Computed values

MoH2Cp2 adsorbed on Mo(321) precovered with 10.8 O per nm² (cell cross-section 1.67 nm^2) was studied in r²SCAN+rVV10//rev-vdW-DF2 (remark: the same calculation in rev-vdW-DF2 missed its lab check on clean surfaces; an adsorbate's ring lies on the surface, and has nearly left its metal; an adsorbed state may be short-lived; it may split as it lands), where its adsorption energy, with more negative values meaning stronger binding equals -1.86 eV and its adsorption energy difference from the bare surface (positive if weaker) equals 3.21 eV.